Task: estimate the AM05 result for the (11-20) face of trigonal GeSiCSn (P3m1, no. 156) (5.6 Å film) (remark: doubtful: it includes the strain energy of another functional's geometry).
Answer: specific surface energy 1.04 J/m²

Q: What does PBE+rVV10L give for tetragonal ordered KBr0.5I0.5 (P4/mmm, no. 123) (remark: doubtful: it includes the strain energy of another functional's geometry)?
A: The E_form is -1.72 eV/atom.

Task: estimate the PBEsol result for the (100) face of tetragonal Ga3AsSb2 (I-4m2, no. 119) (8.5 Å film).
Answer: electron affinity χ 4.16 eV

Task: estimate the PBEsol+D3 result for a 2D form of tetragonal GeS2 (P4_2/nmc, no. 137) (4 layers) (remark: doubtful).
Answer: reciprocal of the direction-averaged inverse hole effective mass 0.675 m0